DFT results

- PtS2 (R-3m), sheet, 2 layers: HSEsol EA 4.47 eV
- IrSF (P3m1), sheet, 1 layer: rVV10 (remark: doubtful) EA 4.03 eV
- YInGaN3, slab cut parallel to the (100) plane, ca. 11 Å thick, in the ordered crystal's own setting, outermost N sites occupied by Sb: LDA EA 4.20 eV
- ZrS2 (zirconium disulfide) (Fd-3m, cubic), (001)-oriented surface, 10.3 Å slab: HISS EA 4.98 eV
- FeTa2O6 (iron(II) tantalate) (C2/m, monoclinic), (010)-oriented surface, 7.5 Å slab: r²SCAN EA 2.98 eV
- InAl3P2As2 (R3m, rhombohedral), (11-20)-oriented surface, 10.0 Å slab: HSE EA 4.28 eV
- B5PAs3Sb (R3m, rhombohedral), (11-20)-oriented surface, 6.8 Å slab: LDA EA 4.91 eV
- CdZn4Se4Te (Imm2, orthorhombic), (100)-oriented surface, 8.2 Å slab: LDA EA 4.07 eV
- K2NaI3 (Immm, orthorhombic), (100)-oriented surface, 9.5 Å slab: GGA-PBEsol EA 2.07 eV
- CsAuF6 (cesium hexafluoroaurate) (R-3, rhombohedral), (11-20)-oriented surface, 11.9 Å slab: HISS EA 5.94 eV
- CdSn3Se4 (R-3m), (10-10) surface, 3.6 Å film: HISS EA 4.26 eV
- LiMgInO3 (Imm2, orthorhombic), (010)-oriented surface, 10.7 Å slab: SCAN EA 2.81 eV